DFT results

At the LC-ωPBE-D3(BJ)/SMD//B3LYP-D4 level, H₃PO₄-mediated Si–O bond scission in the SiO₂ model cluster Si(OH)₃-OSi(OH)₃ in water (3 further explicit waters, etchant at 1 mol/L, associative path) (remark: this method missed its lab check; the change with temperature is unreliable) shows a per-bond log10 TST rate (rate in s⁻¹) for 1 M etchant at T = 80 °C of 0.1 and a per-bond log10 TST rate (rate in s⁻¹) for 1 M etchant at T = 160 °C of 0.3.
At the PBE0-D3(BJ) on r2SCAN+rVV10 geometries level, the reaction Si-O + HBr → Si-Br + H-O of one molecule with one Si-O bond in low-k organosilicate glass (SiCOH) with a 2:3 CH3:Si ratio (Si₂₇C₁₈O₄₅H₅₄ supercell) (lowest found in a search over such bonds) (remark: barely checked against measurements; the glass is a bond-switching model; probably about 0.2 eV too low, to judge by coupled cluster on molecules) shows an E_TS (vs. free gas + empty glass) of 0.70 eV.